formula	system	functional	remark	thermochemical reaction threshold ΔE(0 K) [eV]
gas-phase dissociative electron attachment e⁻ + GeCl3(acac) → GeCl3 + acac⁻	acac: acetylacetonato	r2SCAN-D4//ωB97X-D3(BJ)	not checked against measurements	0.14
gas-phase ion-pair formation e⁻ + RhMe(CO)3 → Rh(CO)3⁺ + CH3⁻ + e⁻	-	r2SCAN-D4//ωB97X-D3(BJ)	not checked against measurements	10.06
O⁻ production by DEA to gas-phase In(O)H with InH as the neutral fragment	-	PBE0-D3(BJ)//ωB97X-D3(BJ)	not checked against measurements	1.88
gas-phase ion-pair formation e⁻ + tBuF → CH3CF(CH2)CH3⁺ (rearranged) + H⁻ + e⁻	parent molecule: tert-butyl fluoride	ωB97M-V//ωB97X-D3(BJ)	not checked against measurements	10.45
gas-phase dissociative ionization e⁻ + NEtMe → MeN=CH2⁺ + CH3 + 2 e⁻	parent molecule: ethylmethylaminyl radical	r2SCAN-D4//ωB97X-D3(BJ)	not checked against measurements	9.79
BCl₂(AsH₃)⁻ formation by electron attachment to gas-phase BCl₃(AsH₃) with loss of a neutral chlorine atom	-	CCSD(T)//ωB97X-D3(BJ)	not checked against measurements	3.32
gas-phase dissociative electron attachment e⁻ + GeF4(NMe3) → GeF3(NMe3) + F⁻	-	r2SCAN-D4//ωB97X-D3(BJ)	not checked against measurements	1.89
the gas-phase dissociative ionization e⁻ + InH(NMe3) → InH + NMe3⁺ + 2 e⁻	-	r2SCAN-D4//ωB97X-D3(BJ)	not checked against measurements	8.04